clean copper (111) surface, ordered monolayer of the thiol C11H24S (R-SH → RS* + ½ H2, R = undecyl), grafting density 3.64 molecules/nm², 1 per simulation cell by r2SCAN+rVV10 on rev-vdW-DF2 geometries (remark: not checked against measurements; without the metal adatoms that real thiolates bind) → grafting energy per molecule from the vapour onto the ungrafted surface (favourable when negative) -2.28 eV